DFT results

monoclinic PrAs₂ [P2₁/c, no. 14] / r²SCAN / bulk modulus 70 GPa